Computed values

- Si: silicon with 3 N added, in charge state −1, structure b379a8: PBEsol energy relative to the initial configuration 0.31 eV